According to MACE-MPA-0+D3(BJ) (machine-learned potential), tetragonal Sr2ScAgO4 [P4/mmm] has a shear modulus (Hill average) of 29.06 GPa, a Young's modulus (Hill average) of 78.83 GPa, an elastic constant C11 of 197.7 GPa, an elastic constant C12 of 34.79 GPa, an elastic constant C13 of 36.72 GPa and an elastic constant C33 of 212.6 GPa. According to LDA, cubic NbNi3 [Pm-3m] has a lowest optical phonon at the zone centre (negative if imaginary) of 165.5 cm⁻¹. According to r2SCAN, Zr3Hf2AlC2 [P3m1] (on the lattice of Zr3Ta2AlC2) has a mean distance to the nearest neighbour of 2.447 Å and a mean distance from the Hf site to its 3 nearest neighbours of 2.241 Å. According to G0W0+BSE, orthorhombic caesium nitrate [Pmmn] has a binding energy of the lowest direct exciton of 4.439 eV and a refractive index at 589 nm with excitons of 1.551. Measurements on CsNO3 (hexagonal, P31) find a refractive index of 1.55. According to PBEsol+D3(BJ), monoclinic Cd2HgZnTeSe2S [Pm] has a formation energy of -0.41 eV/atom. At the r2SCAN level, GaAl3P3As [Amm2] shows a volume of 21.1 Å³/atom. According to PBEsol, Li2NaInCl6 [R3] (on the lattice of Li2AgInCl6) has a lowest optical phonon at the zone centre (negative if imaginary) of 90.78 cm⁻¹, a mean electronic relative permittivity of 3.176, a long-wavelength refractive index (mean over directions) of 1.782 and a birefringence (extraordinary less ordinary index) of -0.006. At the HSE06+D3(BJ) level, Bi4Te4SeS [P2/m] shows a calculated band gap of 0.44 eV. At the HISS level, GaAlWO6 [P-31c] (on the lattice of InAlWO6) shows a calculated smallest direct gap of 4.539 eV. At the HISS level, monoclinic CuAlGaS3Br [Cm] (+1.5% shear strain between [001] and [010]) shows a calculated band gap of 3.06 eV. According to PBEsol, monoclinic Cs2Ga2As2O [C2/m] has a shear modulus (Hill average) of 20.24 GPa, a Young's modulus (Hill average) of 49.66 GPa, a Poisson's ratio (Hill average) of 0.227, a longitudinal speed of sound in a polycrystal of 3.305 km/s and a transverse speed of sound in a polycrystal of 1.965 km/s. According to CHGNet 0.3.0 (machine-learned potential), monoclinic NaLa2TaO6 [P21/c] (-2.4% biaxial strain in the (010) plane) has an energy relative to the unstrained cell of 6.883 meV/atom and a mean in-plane stress, positive in tension of -3.399 GPa. According to LDA, tetragonal Rb2AsF5 [I4mm] has a static dielectric constant of 6.1. At the PBEsol level, tetragonal LiZn2AlS4 [I-42m] shows a formation energy of -1.06 eV/atom. According to PBEsol, WMo2Mn [Imm2] has a calculated band gap of 0.00 eV. According to PBEsol, orthorhombic CdSiPAs [I212121] (remark: doubtful) has a mean electronic relative permittivity of 12.23 and a long-wavelength refractive index (mean over directions) of 3.498. At the MACE-MPA-0 (machine-learned potential) level, tetragonal HfZrAu2 [P4mm] shows a bulk modulus of 145 GPa. According to HSE06, tetragonal Mg3Sc2Os [P4/mmm] has a volume of 21.3 Å³/atom. According to MS1, orthorhombic Cu2SO [Fmmm] (remark: doubtful: the cell and its end members may not have kept one structure) has an energy of mixing from CuO and CuS in the P42/mmc structure of 102.6 meV/atom. At the LDA level, orthorhombic dicobalt carbide [Pnnm] shows a density of states within about 0.2 eV of the Fermi level of 0.943 states/eV per atom. According to r2SCAN, trigonal Hg3SSe2 [P3m1] has a formation energy of -0.24 eV/atom. According to WC, Ag2SnGeCl6 [R3] has a hole mass (harmonic mean over directions) of 1.798 m_e. At the r2SCAN level, trigonal SrMn2Sb2 [P-3m1] (remark: not the ground state; doubtful: it relaxed to a cell whose proportions differ from the given one's by over 8%) shows a net magnetic moment of 1.98 μB/atom. At the PET-OMAD-S (machine-learned potential) level, monoclinic diindium trioxide [C2/m] (-1.5% uniaxial strain along [100]) shows a lowest optical phonon at the zone centre (negative if imaginary) of 60.29 cm⁻¹.